{"formula": "CaMgAg4Au", "sg": "I-4m2", "xc": "PET-OMAD-S (machine-learned potential)", "volume [Å³ per atom]": 19.0}
{"formula": "fluorite-type Al₂Au", "case": "Sn incorporated on the Au sublattice, doped with 5% tin", "xc": "r2SCAN", "lattice constant a [Å]": 6.028, "mean distance from the doped site to its 8 nearest neighbours [Å]": 2.788, "change in volume per atom [%]": 0.866}
{"formula": "Pt₈Mo", "sg": "I4/mmm", "xc": "LDA", "density of states within about 0.2 eV of the Fermi level [states/eV per atom]": 0.998}
{"formula": "NaHS", "sg": "R3m", "case": "(11-20) surface, 15.5 Å film", "xc": "HSE06", "calculated band gap [eV]": 4.22}
{"formula": "AlGaBSb₃", "sg": "Cm", "xc": "r2SCAN", "formation energy [eV per atom]": 0.06}
{"formula": "Ru₂SrGeP", "sg": "I4mm", "xc": "TM", "density of states within about 0.4 eV of the Fermi level [states/eV per atom]": 0.459}
{"formula": "PtNi", "sg": "C2/m", "xc": "EAM (force field)", "volume [Å³ per atom]": 12.6}
{"formula": "Al₃Ga₂InScN₇", "sg": "Cm", "xc": "LDA", "remark": "doubtful: it includes the strain energy of another functional's geometry", "formation energy [eV per atom]": -1.42}
{"formula": "InBr₂", "sg": "Pnna", "case": "Ga incorporated on the In sublattice (4-fold site), on 1 of 16 sublattice sites", "xc": "HSE06", "remark": "doubtful: it includes the strain energy of another functional's geometry", "substitution energy [eV]": -0.15}
{"formula": "NiMg", "sg": "P6₃/mmc", "case": "neutral vacancy on the Ni sublattice, 36-atom simulation cell, Ni-rich chemical potentials", "xc": "PBEsol", "formation energy [eV]": 1.16}
{"formula": "Ta3B2", "sg": "P4/mbm", "case": "V substituting for Ta (12-fold site), 1 in 18", "xc": "r2SCAN", "lattice constant a [Å]": 6.153, "lattice constant c [Å]": 3.279, "mean distance from the doped site to its 12 nearest neighbours [Å]": 2.675, "change in volume per atom [%]": -1.194}
{"formula": "SnCa₂Se₄", "sg": "Pbam", "xc": "LDA", "calculated widest gap near the Fermi level [eV]": 0.693, "calculated gap between filled and empty levels [eV]": 0.023}
{"formula": "PdYAs(100) surface", "sg": "Pnma", "case": "3.5 Å thick film", "xc": "TASK", "ionization potential [eV]": 1.69}
{"formula": "SnAg₅Sc₆", "case": "(001)-oriented slab, film thickness ~7 Å, {110}-oriented with respect to the parent cubic axes", "xc": "HSEsol", "density of states within about 0.2 eV of the Fermi level [states/eV per atom]": 0.684}
{"formula": "Co₈ScMo₃", "sg": "P-1", "case": "middle dopant pair", "xc": "PBEsol", "density of states within about 0.4 eV of the Fermi level [states/eV per atom]": 1.044}
{"formula": "Ag₂CaGeF₈(010) surface", "sg": "Cmmm", "case": "7.6 Å thick film", "xc": "LDA", "electron affinity [eV]": 4.69}
{"formula": "fcc Rh", "case": "substitutional Ni atom, on 1 of 27 sublattice sites", "xc": "AM05", "remark": "doubtful: it includes the strain energy of another functional's geometry", "substitution energy [eV]": 0.27}
{"formula": "WNb₅C₂N₄", "sg": "P3m1", "case": "B incorporated on the N sublattice (site 4 of 4), on 1 of 16 sublattice sites", "xc": "r²SCAN+SOC", "density of states within about 0.4 eV of the Fermi level [states/eV per atom]": 0.338}
{"formula": "W₃NbS₅Te₃", "sg": "P3m1", "case": "neutral vacancy on the Te sublattice (site 3 of 3), 36 atoms per supercell", "xc": "LDA", "density of states within about 0.4 eV of the Fermi level [states/eV per atom]": 0.196}
{"formula": "In9SnBi2", "sg": "P4/mmm", "xc": "v2-sregTM", "density of states within about 0.4 eV of the Fermi level [states/eV per atom]": 0.535}
{"formula": "ordered Rb₂S₀.₅Se₀.₅", "sg": "R-3m", "xc": "PET-MAD-S 1.6 (machine-learned potential)", "remark": "without LO-TO splitting", "highest zone-center phonon frequency [cm⁻¹]": 161}
{"formula": "MgBa₂B₂S₆(100) surface", "sg": "C2/m", "case": "9.9 Å thick film", "xc": "r2SCAN", "ionization potential [eV]": 4.38}
{"formula": "TiRb₂F₅(010) surface", "sg": "Immm", "case": "15.8 Å thick film", "xc": "LDA", "remark": "doubtful: it includes the strain energy of another functional's geometry", "surface energy [J/m²]": 0.55}
{"formula": "Y₅CN₄", "sg": "R-3m", "xc": "PET-OMat-S (machine-learned potential)", "volume [Å³ per atom]": 15.1}